Ge(100)-(2×1):H with one H per dimer atom, etch step (*Ge)2(*GeH)GeBr + HCl(g) → (*Ge)2GeBrCl + *GeH2 (HCl breaking the Ge-Ge dimer bond), 1.28 nm² supercell by RPBE//r2SCAN+rVV10 (remark: r2SCAN+rVV10 missed its lab check on barriers; a lower path may exist) => reaction barrier measured from the adsorbed initial state 1.69 eV, energy of the transition state with respect to the infinitely separated reactants 1.70 eV, Ea,rev 0.93 eV
otherwise clean Si(001)-2×1 under +3.0% in-plane strain, reaction SiH2Cl* → SiH2* + Cl* (decomposition of an adsorbed fragment; the group's Cl moves to a surface Si atom that is three or more bonds from its site, and its Si atom bonds to a surface Si atom that is two bonds from its site) at the two atoms of one dimer (Si-SiH2Cl and Si-Cl), surface cell area 2.51 nm² by rev-vdW-DF2//r2SCAN+rVV10 (remark: r2SCAN+rVV10 missed its lab check on barriers; a bare dimer is flat rather than buckled in some state; on this stretched face a flat dimer may be lower; the path was followed in a higher electronic state; the reference surface relaxed to a lower form) => forward activation energy 0.69 eV
fluorine-terminated (0001) surface of α-quartz SiO2 (9.7 F atoms per nm²), etch step (*O)SiF3 + H(g) → *O• + SiHF3(g) (H• breaking the last Si-O back bond, from the Si side; once the site has reacted with 1 HF), 1.44 nm² supercell by RPBE//r2SCAN+rVV10 (remark: r2SCAN+rVV10 missed its lab check on barriers; a lower path may exist; semilocal DFT tends to lower or remove radicals' barriers) => reaction barrier measured from the adsorbed initial state 1.86 eV, energy of the transition state with respect to the infinitely separated reactants 1.89 eV, reverse activation energy relative to the adsorbed products 0.72 eV, overall energy barrier (largest increase from any state to a subsequent one, including desorption) 1.89 eV
otherwise clean Si(001)-(2×1) surface whose top layer is Ge, reaction SiHCl* → SiH* + Cl* (decomposition of an adsorbed fragment; the group's Cl moves to a surface Ge atom that is two bonds from its site) bridging the two atoms of one dimer (Ge and Ge), 2.36 nm² surface cell by RPBE//r2SCAN+rVV10 (remark: r2SCAN+rVV10 missed its lab check on barriers; other bonds change too) => activation energy Ea 1.18 eV, Ea,rev 0.63 eV
β-Si3N4 (0001) slab, Si-H coverage 6.0 nm⁻² and NH coverage 6.0 nm⁻², etch step (*N)2(*NH)SiH + HF(g) → (*N)2(*NH)SiF + H2(g) (HF replacing H), 1.50 nm² supercell by r2SCAN+rVV10 (remark: this method missed its lab check on barriers) => reaction barrier measured from the adsorbed initial state 1.61 eV, energy of the transition state with respect to the infinitely separated reactants 1.09 eV, reverse activation energy relative to the adsorbed products 2.77 eV
clean GaAs(111)B-2×2, reaction Si2H6(g) → SiH3* + SiH3* (dissociative adsorption) at two atoms of one trimer (bare As and bare As), 1.66 nm² cell by RPBE//r2SCAN+rVV10 (remark: r2SCAN+rVV10 missed its lab check on barriers) => activation energy with respect to the adsorbed reactant 1.59 eV, ETS − E(separated reactants) 1.95 eV, Ea,rev 1.41 eV, overall energy barrier (largest rise from any state to a later one) 1.95 eV